First-principles data

r²SCAN+rVV10 gives AgAl$_{3}$V$_{2}$O$_{10}$ (silver aluminum vanadium oxide) (space group R$\bar{3}$m) a mass per unit volume of 4.14 g/cm³, an energy above the convex hull of competing phases of 102 meV per atom and a cohesion energy of 5.92 eV per atom.
DFT (r2SCAN) gives the Mg-Cr-Pd-Pt compound MgCr$_{4}$Pd$_{5}$Pt$_{2}$ (space group P4/mmm) a mass per unit volume of 10.88 g/cm³, an energy above the convex hull of competing phases of -1 meV per atom, a cohesion energy of 4.33 eV per atom and a Fermi-level density of states of 0.72 per eV per atom.
DFT (r2SCAN) gives B$_{2}$CsNb$_{6}$O$_{11}$ (space group P$\bar{3}$m1) a mass per unit volume of 5.02 g/cm³, an energy above the convex hull of competing phases of 123 meV per atom, a cohesion energy of 6.52 eV per atom and a Fermi-level density of states of 0.38 per eV per atom.
DFT (r2SCAN) predicts that the Li-Cu compound Li$_{6}$Cu$_{7}$ (space group R$\bar{3}$m) has a mass per unit volume of 4.54 g/cm³, an energy above the convex hull of competing phases of -5 meV per atom, a cohesion energy of 2.86 eV per atom and a Fermi-level density of states of 0.32 per eV per atom.
r²SCAN+rVV10 gives Zn15RhTe16 (space group I-43m) a mass per unit volume of 5.78 g/cm³, an energy above the convex hull of competing phases of 57 meV per atom and a cohesion energy of 2.69 eV per atom.
DFT (r2SCAN) gives Hf$_{4}$In$_{4}$Nb$_{2}$Pt$_{6}$SbSn (space group C2) a mass per unit volume of 12.17 g/cm³, an energy above the convex hull of competing phases of 26 meV per atom, a cohesion energy of 5.72 eV per atom and a Fermi-level density of states of 0.39 per eV per atom.
DFT (r2SCAN) predicts that Cs$_{4}$Cu$_{2}$Ga$_{2}$Li$_{4}$S$_{3}$Se$_{5}$ (space group P1) has a mass per unit volume of 4.37 g/cm³, an energy above the convex hull of competing phases of 19 meV per atom and a cohesion energy of 3.40 eV per atom.
DFT (r2SCAN) predicts that Hf3Te2O12 (space group Ia-3d) has a mass per unit volume of 8.31 g/cm³, an energy above the convex hull of competing phases of 149 meV per atom and a cohesion energy of 5.72 eV per atom.
DFT (r2SCAN) predicts that Zn2SiO4-III (space group Pnma) has a mass per unit volume of 4.27 g/cm³, an energy above the convex hull of competing phases of 14 meV per atom and a cohesion energy of 4.96 eV per atom. Experiment gives Zn2SiO4 (willemite, R-3) a density of 4.17 g/cm³ (X-ray density from cell).
DFT (r2SCAN) gives BBe$_{6}$Cl$_{3}$F$_{12}$ (space group R$\bar{3}$m) a mass per unit volume of 1.88 g/cm³, an energy above the convex hull of competing phases of 13 meV per atom and a cohesion energy of 5.03 eV per atom.
r²SCAN+rVV10 gives B$_{2}$La$_{2}$N$_{2}$Ni$_{2}$OSr (space group I4/mmm) a mass per unit volume of 6.62 g/cm³, an energy above the convex hull of competing phases of 31 meV per atom, a cohesion energy of 5.95 eV per atom and a Fermi-level density of states of 0.38 per eV per atom.
DFT (r2SCAN) gives Ag$_{2}$CdO$_{4}$ (silver cadmium oxide) (space group Fd$\bar{3}$m) a mass per unit volume of 6.79 g/cm³, an energy above the convex hull of competing phases of 216 meV per atom, a cohesion energy of 2.85 eV per atom and a Fermi-level density of states of 0.28 per eV per atom.
DFT (r2SCAN) gives Y$_{2}$TcO$_{5}$ (yttrium technetium oxide) (space group I4/m) a mass per unit volume of 5.70 g/cm³, an energy above the convex hull of competing phases of 89 meV per atom and a cohesion energy of 6.60 eV per atom.
DFT (r2SCAN) predicts that B$_{2}$CuO$_{6}$Sr$_{2}$ (space group P2$_{1}$/c) has a mass per unit volume of 4.36 g/cm³, an energy above the convex hull of competing phases of -4 meV per atom and a cohesion energy of 5.98 eV per atom.
DFT (r2SCAN) gives PtTiO$_{4}$ (platinum titanium oxide) (space group Cmmm) a mass per unit volume of 7.96 g/cm³, an energy above the convex hull of competing phases of 14 meV per atom and a cohesion energy of 5.58 eV per atom.
DFT (r2SCAN) gives Lu$_{2}$Bi$_{2}$Hf$_{3}$O$_{12}$ (lutetium bismuth hafnium oxide) (space group P$\bar{1}$) a mass per unit volume of 9.72 g/cm³, an energy above the convex hull of competing phases of 46 meV per atom and a cohesion energy of 6.61 eV per atom.
DFT (r2SCAN) gives B$_{3}$O$_{6}$Y (space group C2/c) a mass per unit volume of 3.71 g/cm³, an energy above the convex hull of competing phases of 71 meV per atom and a cohesion energy of 6.87 eV per atom.
r²SCAN+U predicts that La$_{4}$NiO$_{8}$ (lanthanum nickel oxide) (space group Cmmm) has a mass per unit volume of 6.87 g/cm³ and an energy above the convex hull of competing phases of 81 meV per atom.
r²SCAN+rVV10 predicts that Y2CTe (space group R-3m) has a mass per unit volume of 5.94 g/cm³, a cohesion energy of 5.84 eV per atom and a Fermi-level density of states of 0.083 per eV per atom.
r²SCAN+U gives PbMn2Ti3O12 (space group P-421m) a mass per unit volume of 5.68 g/cm³.
r²SCAN+rVV10 predicts that InCrNbO$_{7}$ (indium chromium niobium oxide) (space group Pca2$_{1}$) has a mass per unit volume of 5.10 g/cm³, an energy above the convex hull of competing phases of 106 meV per atom and a cohesion energy of 5.42 eV per atom.
DFT (r2SCAN) predicts that Ti$_{4}$VN$_{5}$ (titanium vanadium nitride) (space group C2/m) has a mass per unit volume of 5.52 g/cm³, an energy above the convex hull of competing phases of 12 meV per atom, a cohesion energy of 6.55 eV per atom and a Fermi-level density of states of 0.35 per eV per atom.
r²SCAN+D4 gives pilsenite (Bi4Te3) (space group R-3m) a mass per unit volume of 8.27 g/cm³, an energy above the convex hull of competing phases of -6 meV per atom and a Fermi-level density of states of 0.02 per eV per atom. Experimentally, it has a density of 8.45 g/cm³ (pilsenite).
r²SCAN+rVV10 gives CsMo$_{2}$RbSb$_{3}$Se$_{3}$Tc$_{3}$W (space group P2$_{1}$/m) a mass per unit volume of 6.74 g/cm³, an energy above the convex hull of competing phases of 73 meV per atom and a cohesion energy of 4.64 eV per atom.
DFT (r2SCAN) gives ScBe2 (space group Fd-3m) a mass per unit volume of 2.71 g/cm³, an energy above the convex hull of competing phases of 67 meV per atom, a cohesion energy of 3.97 eV per atom and a Fermi-level density of states of 0.39 per eV per atom.
r²SCAN+U+rVV10 gives Ni$_{5}$O$_{6}$ (nickel oxide) (space group Cm) a mass per unit volume of 6.47 g/cm³ and an energy above the convex hull of competing phases of 78 meV per atom.
r²SCANh predicts that CdGa24PbAs26 (space group R3) has a mass per unit volume of 5.46 g/cm³ and an energy above the convex hull of competing phases of 19 meV per atom.
SCAN predicts that Al$_{4}$Cu$_{4}$S$_{7}$Te (space group Pm) has a mass per unit volume of 3.80 g/cm³.
r²SCAN+U+rVV10 predicts that Ba$_{2}$NiF$_{6}$ (barium nickel fluoride) (space group I4/mmm) has a mass per unit volume of 5.65 g/cm³ and an energy above the convex hull of competing phases of 11 meV per atom.
r²SCAN+rVV10 gives PbBiTe$_{2}$ (lead bismuth telluride) (space group R$\bar{3}$m) a mass per unit volume of 8.38 g/cm³, an energy above the convex hull of competing phases of 134 meV per atom, a cohesion energy of 2.89 eV per atom and a Fermi-level density of states of 0.56 per eV per atom.
r²SCAN+rVV10 gives MgBeF$_{4}$ (magnesium beryllium fluoride) (space group Cmcm) a mass per unit volume of 2.92 g/cm³, an energy above the convex hull of competing phases of 33 meV per atom and a cohesion energy of 5.21 eV per atom.
r²SCAN+rVV10 gives NaMoAs$_{2}$ (sodium molybdenum arsenide) (space group P$\bar{6}$m2) a mass per unit volume of 5.90 g/cm³, a cohesion energy of 3.64 eV per atom and a Fermi-level density of states of 0.768 per eV per atom.